DFT results

Task: estimate the r2SCAN on HSE06 geometries result for Hf on Al's site next to Li on Al's site in wurtzite AlN (P63mc) (charge 0, spin 1/2, about C1 symmetry, nucleus: N with 3 Al at 1.89 to 1.91 Å and 1 Li at 2.26 Å, with the most spin).
Answer: CQ(¹⁴N) 5.32 MHz and Voronoi atomic spin population ρ 0.729 electrons

Task: estimate the r2SCAN+rVV10 result for Mg_4 adsorbed on TMS-functionalized α-cristobalite SiO2(101) (2.4 O-TMS and 2.4 OH groups per nm²) (lowest heaped or upright form).
Answer: minimum Mg–Mg distance within the cluster 3.04 Å, minimum distance to surface H atoms 3.25 Å, Q_Bader of the cluster 0.14 e, Σm_Hirshfeld over the cluster atoms (spin only) 0.0 Bohr magnetons and E_adh, frozen free-cluster reference (positive = bound) 0.29 eV

Q: What does ωB97M-V/C-PCM//B3LYP-D4 give for Si-O bond breaking in SiH(CH3)2-OSiH3 by acid hydrolysis with aqueous H3O⁺, as a cluster model of a silylated oxide or low-k film (3 further explicit waters, etchant at 1 mol/L, associative path) (remark: this method missed its lab check; the change with temperature is unreliable; probably too high, as the hydronium must stay beside the bond)?
A: The log10 of the pseudo-first-order Eyring rate constant per bond in s⁻¹ at 80 °C and 1 mol/L etchant is -0.7 and the log10 of the pseudo-first-order Eyring rate constant per bond in s⁻¹ at 160 °C and 1 mol/L etchant is 0.2.

Q: What does r2SCAN+rVV10 give for a cluster of 6 Co atoms on the bare monoclinic ZrO2(-111) surface (lowest flat-lying form) (remark: the flat form isn't level)?
A: The minimum Co–Co distance within the cluster is 2.25 Å, the minimum distance to surface O atoms is 1.89 Å, the Q_Bader of the cluster is 0.56 e, the Σm_Hirshfeld over the cluster atoms (spin only) is 12.2 Bohr magnetons and the E_adh, frozen free-cluster reference (positive = bound) is 7.47 eV.

Task: estimate the r2SCAN+rVV10 result for the reaction O-TiCl3* + H2O → O-TiCl2(OH)* + HCl (co-reactant's ligand exchange; following O-H* + TiCl4 → O-TiCl3* + HCl; the grafted Ti is bonded to two O of the surface) on hydroxylated monoclinic HfO2(-111), with 2.3 terminal OH and 2.3 bridging OH per nm² (1.31 nm² cell) (remark: the saddle covers only part of the step; charges from the smooth valence density).
Answer: q_Bader(reacting Ti) at the TS 2.17 e, q_Bader(reacting Cl) at the TS -0.73 e, q_Bader(reacting O) at the TS -1.32 e and q_Bader(reacting H) at the TS 0.66 e

Task: estimate the r2SCAN-D4/SMD//B3LYP-D4 result for the aqueous cleavage of the Mo-N bond of MoO2(OH)-NHMoO2OH (a cluster model of the oxidised surface of a nitride of Mo) by F⁻ (3 further explicit waters, etchant at 1 mol/L, a path on which the metal first binds the new group) (remark: this method missed its lab check; includes the metal's uptake of water; the metal may hold too few waters; forms with a further bridge, which can be much lower, were left out).
Answer: Gibbs energy change ΔG for forming the prereaction complex from the separated reactants at 25 °C -31.7 kJ/mol, ΔG‡(TS1) vs. separated reactants (Mo–F formation + H transfer, 25 °C) -34.1 kJ/mol, Gibbs free energy change from the separated reactants to the bond-intact intermediate bearing a new non-water ligand on the metal center at 25 °C -64.2 kJ/mol, ΔG‡(TS2) with respect to the separated reactants for Mo–N bond scission at 25 °C -48.2 kJ/mol and ΔG(separated reactants → product complex) at 25 °C -107.3 kJ/mol

Task: estimate the LAK with a full core hole on r2SCAN geometries result for an O atom (neighbours Ga at 1.88 Å (which has 5 O), In at 2.07 Å (5 O), In at 2.22 Å (6 O); 3.53 Å from the defect) at an O vacancy (charge +2; the missing O was bonded to 2 In and 1 Ga; nearest metals Ga at 2.6 Å, In at 2.6 Å, In at 2.8 Å, In at 3.2 Å and In at 3.4 Å) in a-InGaO (In:Ga = 2:1) (remark: such values missed their lab check; a learned potential made the glass; includes a lasting rearrangement of the glass).
Answer: ΔE_onset (O K-edge XAS, relative to the same atom without the defect) -0.43 eV and change in oxygen K-edge X-ray absorption centroid energy from that of the same atom without the defect -0.08 eV

Q: What does DD-PBE0 on HSE06 geometries give for aluminum incorporated on the boron sublattice neighboring carbon incorporated on the boron sublattice in h-BN (P63/mmc) (at the measured lattice, charge 0, spin 1/2, about C1 symmetry, nucleus: B with 3 N at 1.45 Å, 2.48 Å from the atom with the most spin)?
A: The isotropic ¹¹B hyperfine coupling constant is 1.87 MHz, the A_dip(¹¹B) (A∥ = A_iso + 2A_dip) is 1.54 MHz, the ¹¹B quadrupolar coupling constant CQ is 3.49 MHz and the Voronoi atomic spin population ρ is 0.029 electrons.

Q: What does harmonic transition-state theory on RPBE//rev-vdW-DF2 give for Si3H8_ad → SiH3SiHSiH3_ad + H_ad on the (010) facet of ScSi terminated by both Sc and Si (axis lengths c < a < b) (remark: it probably has a faster way to split)?
A: The log10 k_fwd (s⁻¹) at 200 °C is 13.0, the log10 k_fwd (s⁻¹) at 300 °C is 13.1, the log10 k_fwd (s⁻¹) at 400 °C is 13.1, the log10 of the reverse rate constant in s⁻¹ at 300 °C, per site at unit coverages is 8.8 and the base-10 logarithm of the reactive sticking coefficient at 300 °C is 0.0.

Q: What does transition-state theory on r2SCAN+rVV10 give for a single W adatom on one layer of pseudomorphic Pt on Ir(111) (remark: not checked against measurements; the added element's arrangement is assumed; the prefactor is assumed, and may be tenfold off)?
A: The rate constant k_hop(25 °C) per path, easiest direction is 6.4e+07 s⁻¹, the rate constant k_hop(100 °C) per path, easiest direction is 8.1e+08 s⁻¹, the rate constant k_hop(250 °C) per path, easiest direction is 1.6e+10 s⁻¹ and the rate constant k_hop(400 °C) per path, easiest direction is 8.7e+10 s⁻¹.

Experiment gives W (Im-3m) a mean surface energy of 2.9 J/m² (crystal-vapor).
Q: What does r2SCAN+rVV10 on rescaled PBEsol geometries give for a (701)-oriented surface of W (Im-3m) (unreconstructed, vicinal to (100)) (remark: not checked against measurements)?
A: The surface energy is 4.65 J/m^2.

Task: estimate the r2SCAN+rVV10 with HSE06 band edges + a hydrogenic model with r2SCAN's band mass result for gold at an interstitial site in In3AlAs4 (P-43m) (an ordered alloy, in the growth that favours it most, with chemical potentials relative to the elements of 0 eV for Au) (remark: a lower state may be missing; not checked against measurements).
Answer: defect formation energy of the 0 charge state for EF at the valence band edge 2.04 eV

Task: estimate the HSE06 result for F on N's site with added H near the interface of Al2O3 on GaN(0001) (4.7 Å into the GaN from interface 1, the Ga face, (0001), of GaN against Al2O3) (remark: one site in one model).
Answer: net magnetic moment (spin only) in charge state +1 0.00 Bohr magnetons

Task: estimate the r2SCAN result for a Ga atom (bonded to 4 O; to 5 O without the defect; 3.84 Å from the defect) at an O vacancy (charge 0; the missing O was bonded to 4 Ga; nearest metals Ga at 1.2 Å, Ga at 1.7 Å, Ga at 2.2 Å, Ga at 2.5 Å and Ga at 3.5 Å) in amorphous form of Ga2O3 (remark: not checked against measurements; a learned potential made the glass; with the core hole its sign may differ).
Answer: Ga 1s binding energy shift without final-state effects, relative to the Ga average in the defect-free film 0.10 eV and initial-state ΔBE(Ga 1s) vs. the same atom without the defect 0.11 eV

Q: What does rev-vdW-DF2 give for an ordered monolayer of the carboxylic acid C3H6O2 (R-COOH → RCOO* + H*, R = ethyl, H* on a surface anion) on bare rutile SnO2(110) (3.11 molecules per nm², 2 per cell) (remark: not checked against measurements; sensitive to the slab's thickness)?
A: The per-molecule reaction energy ΔEr (from the uncoated surface and gaseous reactant, ΔEr < 0 favorable) is -2.43 eV and the monolayer formation energy per unit area from the uncoated surface and the gas (negative if favourable) is -7.5 eV/nm².

Q: What does rev-vdW-DF2//r2SCAN+rVV10 give for the removal of one surface atom as SiH2(g) on H-terminated Si(111) (one H per top Si atom) with 3.5 H per nm² additionally adsorbed (1.15 nm² cell) (remark: not checked against measurements; a rebuilt layer, which a real surface needn't reach; an upper bound)?
A: The removal energy at the easiest site found, with any ligands taken from the surface is 2.77 eV.